The reaction Sr-O + NH3 → Sr-NH2 + H-O of one molecule with one Sr-O bond in SrTiO₃ (amorphous) (at one 2.61 Å bond picked for a low product, with the attacked Sr bonded to 8 O, and the leaving O to 1 Ti and 3 Sr at angles of 87°, 104° and 159° to the bond, with the molecule beside it, before it reacts) was studied in r2SCAN+rVV10 (remark: a learned potential made the glass; other bonds change too), where its Bader charge on the attacked Sr atom equals 1.61 e, its leaving O Bader charge equals -1.29 e, its Bader charge of the molecule-derived N equals -1.35 e and its Bader charge of the transferred hydrogen equals 0.45 e.